| crystal | case | theory | remark | result |
|---|---|---|---|---|
| SiH2OH(ads) → SiH2(ads) + OH(ads) on Ru(10-11) | - | optB88-vdW//rev-vdW-DF2 | not checked against measurements | reaction energy at infinite separation of the adsorbed species 0.40 eV |
| the reaction Rh(CH3CH(CH2)CH3)(PF3)2* + H* → Rh(PF3)2* + CH3CH(CH3)CH3* on Al/Rh-terminated RhAl(110) | - | optB88-vdW//rev-vdW-DF2 | this method puts whole depositions too far uphill | reaction energy at infinite separation of the adsorbed species -0.92 eV |
| reaction H2* + F* → HF* + H* on Mo(110) precovered with 10.7 F per nm² | surface cell area 1.12 nm² | r²SCAN+rVV10//rev-vdW-DF2 | not checked against measurements; an adsorbed state may be short-lived; the layer rearranges into a higher form than its reference, and a lower one may exist; the layer has a lower arrangement that the search missed | reaction energy at infinite separation of the adsorbed species 0.35 eV |
| CH2OH* dissociation to CHOH* + H* at the (111) surface of nickel | - | optB88-vdW//rev-vdW-DF2 | not checked against measurements | reaction energy at infinite separation of the adsorbed species -0.23 eV |
| reaction Mo(CH3C(CH2)(CH3)N)* → Mo* + CH3C(CH2)(CH3)N* on Mo/Si-terminated tetragonal MoSi2(110) | - | RPBE//rev-vdW-DF2 | this method puts whole depositions too far uphill | reaction energy at infinite separation of the adsorbed species 0.02 eV |
| the reaction SiH2N(CH3)2* → SiHN(CH3)2* + H* on Si-terminated Mo5Si3(110) | - | r²SCAN+rVV10//rev-vdW-DF2 | not checked against measurements | reaction energy at infinite separation of the adsorbed species -0.24 eV |
| SiF2CH3* → SiFCH3* + F* on the Si-terminated Mo3Si(110) surface | - | r²SCAN+rVV10//rev-vdW-DF2 | not checked against measurements | reaction energy at infinite separation of the adsorbed species 0.20 eV |
| loss of one H atom from adsorbed CHCHC to the Rh(111) surface, leaving CCHC* and H*, at a nitrogen precoverage of 4.0 atoms per nm² | surface cell area 1.01 nm² | RPBE//rev-vdW-DF2 | not checked against measurements | reaction energy at infinite separation of the adsorbed species 0.57 eV |
| β-Si3N4(0001) with 6.0 OH and 6.0 NH per nm² | reaction O-H* + Ru(PhEt)(Et-chd) → O-Ru(PhEt)(Et-chd·H)* (Ru(PhEt)(Et-chd) = (1-ethyl-1,4-cyclohexadiene)(ethylbenzene)ruthenium), 1.50 nm² cell | rev-vdW-DF2//r²SCAN+rVV10 | not checked against measurements; the slab has a lower form | final-state energy with products adsorbed, relative to reactants at infinite separation -0.22 eV |
| methylated amorphous SiO2 (a model of SiOCH), with 2.8 Si-CH3 and 1.4 OH per nm² | reaction O-H* + Si2H6 → O-SiH3* + SiH4, 1.45 nm² cell | ωB97M-V//r²SCAN+rVV10 with a CCSD(T) cluster correction | not checked against measurements; one patch of a glass that a learned potential made; the slab may have a lower form | final-state energy with products adsorbed, relative to reactants at infinite separation -1.36 eV; overall energy change of reaction from isolated reactants to isolated products -1.23 eV; by-product desorption energy 0.13 eV |
| SiCl(CH3)3(ads) → SiCl(CH3)2(ads) + CH3(ads) on Ir(111) | - | r²SCAN+rVV10//rev-vdW-DF2 | not checked against measurements | reaction energy at infinite separation of the adsorbed species -1.21 eV |
| amorphous hydrogenated silicon carbonitride (a-SiCN:H) containing 39 at.% hydrogen (Si36N22C28H54 model) | reaction Si-CH3 + H2S → Si-SH + CH4 of one molecule with one Si-CH3 bond, for cleavage of one typical 1.87 Å bond between the attacked Si center with 1 H and 3 C ligands and a leaving C connected to 3 H and 1 Si at 105, 113 and 114 degrees to that bond | rev-vdW-DF2 on r²SCAN+rVV10 geometries | the same calculation in r2SCAN+rVV10 missed its lab check on reaction energies; the glass is a bond-switching model | final-state energy relative to the free reactant molecule and pristine glass (by-product in the gas phase, negative if exoergic) -0.82 eV |